Computed values

r²SCAN gives CaAg2US4 (space group Cm, monoclinic) a hole effective mass along the b axis of 3.0 m_0 and a hole effective mass along [001] of 3.5 m_0.
r²SCAN predicts that YSiF7 (space group P21/c, monoclinic) has a hole effective mass along the b axis of 9.5 m_0 and a hole effective mass at 12° from the c* axis of 45 m_0.
r²SCAN+U predicts that ZnFe2V3O11 (space group P-1) has a [110] hole mass of 7.7 m_0.
r²SCAN+U predicts that Ba2Fe2O5 (space group C2/c) has a m* of holes at 11° from the normal to (100) of 2.6 m_0, a hole effective mass at 11 degrees from the crystallographic c direction of 10 m_0 and a hole effective mass along the b axis of 26 m_0.
r²SCAN predicts that monoclinic CaGe2O5 has a hole effective mass perpendicular to the ab plane of 1.8 m_0, a hole mass along the a-axis of 4.1 m_0 and a hole effective mass along the b axis of 7.5 m_0.
r²SCAN gives LaAuO2 (space group Immm, orthorhombic) a hole effective mass along the b axis of 0.25 m_0, a hole mass along the a-axis of 1.5 m_0 and a hole effective mass along [001] of 8.4 m_0.
r²SCAN+rVV10 predicts that C14H28N2O8 (space group P-1, triclinic) has an effective hole mass 23° away from the [110] direction of 3.1 m_0 and a hole effective mass at 7° from the c* axis of 8.3 m_0.
r²SCAN predicts that RbPH2 (space group C2/c) has a [10−1] hole mass of 0.41 m_0, a hole effective mass along the b axis of 1.9 m_0 and a [101] hole mass of 2.2 m_0.
r²SCAN gives Na2Cu2PuS4 (space group C2/m, monoclinic) a hole effective mass along the b axis of 0.59 m_0, an effective hole mass 20° away from the [10−1] direction of 10 m_0 and an effective hole mass 18° away from the [101] direction of 22 m_0.
r²SCAN+U gives Li2VWO6 (space group P1, triclinic) a hole effective mass at 3° from the a axis of 3.3 m_0 and a hole effective mass at 15° from the normal to the ac plane of 20 m_0.
r²SCAN+rVV10 predicts that Rb2LiNpS4 (space group P2/m, monoclinic) has a hole effective mass along the b axis of 1.0 m_0.
r²SCAN+rVV10 predicts that Cs2NiAs2 (space group Cmcm) has a hole effective mass along [001] of 1.3 m_0 and a hole mass along the a-axis of 23 m_0.
r²SCAN+rVV10 gives K2TiSe3 (space group C2/c) a hole effective mass along [001] of 0.28 m_0, a hole effective mass along the b axis of 3.6 m_0 and a m_h* normal to the bc plane of 21 m_0.
r²SCAN+rVV10 predicts that orthorhombic K3SbS4 has a hole mass along the a-axis of 1.5 m_0, a hole effective mass along [001] of 2.3 m_0 and a hole effective mass along the b axis of 2.6 m_0.
r²SCAN+rVV10 predicts that BaCdIn2Cl6 (space group R-3, rhombohedral) has an ab-plane hole mass of 1.8 m_0 and a hole effective mass along [001] of 1.2 m_0.
r²SCAN gives Na2NbO3F (space group P4/nmm, tetragonal) an ab-plane hole mass of 1.1 m_0.
r²SCAN gives Na2SrBe2F8 (space group R-3m) an ab-plane hole mass of 4.2 m_0 and a hole effective mass along [001] of 25 m_0.
r²SCAN+rVV10 gives C5H11NO (space group P21/c, monoclinic) a hole effective mass along [001] of 14 m_0 and a hole effective mass along the b axis of 48 m_0.
r²SCAN predicts that BaNb2O6 (space group C2/m, monoclinic) has a hole effective mass at 3° from the c* axis of 0.96 m_0, a hole effective mass at 3° from the a axis of 2.8 m_0 and a hole effective mass along the b axis of 6.2 m_0.
r²SCAN+rVV10 predicts that K2Pd3PtSe6 (space group R-3m, rhombohedral) has an ab-plane hole mass of 1.9 m_0 and a hole effective mass along [001] of 1.8 m_0.
r²SCAN predicts that RbLiCrO4 (space group P63) has an ab-plane hole mass of 19 m_0 and a hole effective mass along [001] of 3.0 m_0.
r²SCAN predicts that Rb2SnH4 (space group P21/m, monoclinic) has an effective hole mass 26° away from the [10−1] direction of 1.2 m_0, a hole effective mass along the b axis of 1.6 m_0 and an effective hole mass 15° away from the [101] direction of 1.7 m_0.
r²SCAN gives Tl2CuF4 (space group I4/mmm, tetragonal) an ab-plane hole mass of 1.2 m_0.
r²SCAN+rVV10 predicts that C6H14Cl6N2Pt (space group R-3m, rhombohedral) has an ab-plane hole mass of 7.2 m_0 and a hole effective mass along [001] of 18 m_0.
r²SCAN+rVV10 predicts that RbAgPtCl6 (space group P312, trigonal) has an ab-plane hole mass of 23 m_0 and a hole effective mass along [001] of 23 m_0.
r²SCAN+rVV10 gives GaPSe3S (space group P1, triclinic) an effective hole mass 22° away from the [011] direction of 0.62 m_0, an effective hole mass 20° away from the [110] direction of 0.67 m_0 and an effective hole mass 12° away from the [1−11] direction of 1.2 m_0.
r²SCAN+rVV10 predicts that AgAuCl2 (space group C2/m, monoclinic) has a hole effective mass along the b axis of 0.70 m_0, a hole effective mass at 11 degrees from the crystallographic c direction of 1.7 m_0 and a m* of holes at 11° from the normal to (100) of 2.5 m_0.
r²SCAN+rVV10 predicts that LuCmSe3 (space group Cmcm, orthorhombic) has a hole effective mass along [001] of 0.27 m_0, a hole effective mass along the b axis of 1.2 m_0 and a hole mass along the a-axis of 1.3 m_0.
r²SCAN predicts that Zr2CoRhSb2 (space group Pm, monoclinic) has a hole effective mass along the b axis of 0.61 m_0, a hole effective mass at 3° from the a axis of 0.76 m_0 and a hole effective mass at 3° from the c* axis of 5.0 m_0.
r²SCAN+rVV10 predicts that C6H14CuO8 (space group P21/c, monoclinic) has a hole effective mass at 19° from the a axis of 33 m_0.
r²SCAN+rVV10 predicts that Yb(OH)2Cl (space group Pnma) has a hole effective mass along [001] of 1.0 m_0, a hole mass along the a-axis of 4.7 m_0 and a hole effective mass along the b axis of 5.2 m_0.
r²SCAN+U+rVV10 predicts that W2O2Te3Se4Cl8 (space group Cc) has a hole effective mass at 4° from the c* axis of 1.4 m_0, a hole effective mass along the b axis of 8.5 m_0 and a hole effective mass at 4° from the a axis of 9.4 m_0.